Task: estimate the r2SCAN+rVV10 result for the (310) surface of Na2HgSiSe4 (I-42m) (remark: perhaps lowered by a distortion).
Answer: specific surface energy 0.43 J m-2

Task: estimate the r²SCAN result for a (40-1) slab of Fe7Ni3 (C2/m, no. 12).
Answer: specific surface energy 2.35 J m-2

Task: estimate the r²SCAN result for a (014) slab of CsCuSe4 (P2_12_12_1, no. 19) (remark: perhaps lowered by a distortion).
Answer: specific surface energy 0.21 J m-2

Q: What does r²SCAN give for the (110) surface of Mg2ZrIr3 (Cmmm)?
A: The specific surface energy is 2.24 J m-2.